First-principles data

atomic chlorine (one atom) on free-standing single-layer graphene with one V_C defect by rev-vdW-DF2 on r²SCAN+rVV10 geometries (remark: barely checked against measurements) -> ΔE_trap at the deepest site (relative to a pristine-sheet adatom, negative if trapped) -2.23 eV
free-standing graphene sheet with one Br atom on it and a V_6 pore (one missing hexagon) whose 6 edge atoms are replaced by N by RPBE-D3(0) on r²SCAN+rVV10 geometries (remark: barely checked against measurements) -> ΔE_trap at the deepest site (relative to a pristine-sheet adatom, negative if trapped) 0.32 eV